orthorhombic CdMgS2 (Pmn21), +1.2% [001] uniaxial strain / PBEsol / minimum optical phonon frequency ω_min at the Γ point (imaginary modes negative) 49.07 cm-1 / direction-averaged optical dielectric constant 5.061 / direction-averaged n(0) 2.250
monoclinic AuI (C2/m) / rVV10 / minimum optical phonon frequency ω_min at the Γ point (imaginary modes negative) 35.48 cm-1
hexagonal LaInAl (P63/mmc) / PET-OMat-S (machine-learned potential) / minimum optical phonon frequency ω_min at the Γ point (imaginary modes negative) -47.73 cm-1
hexagonal Sc2AsTe (P63/mmc) / HSE06 / minimum optical phonon frequency ω_min at the Γ point (imaginary modes negative) 82.80 cm-1
tetragonal CdSe (I4/m) / PBEsol / minimum optical phonon frequency ω_min at the Γ point (imaginary modes negative) 27.63 cm-1
GaAsS4 (I-4) / LDA (remark: doubtful: it relaxed to a cell whose proportions differ from the given one's by over 8%) / minimum optical phonon frequency ω_min at the Γ point (imaginary modes negative) 80.97 cm-1
L12 TaRh3, -2.4% [001] uniaxial strain / PET-OMAD-S (machine-learned potential) / minimum optical phonon frequency ω_min at the Γ point (imaginary modes negative) 134.2 cm-1
tetragonal Y2SnAlC (P4/mmm) / HSE06 / minimum optical phonon frequency ω_min at the Γ point (imaginary modes negative) 91.10 cm-1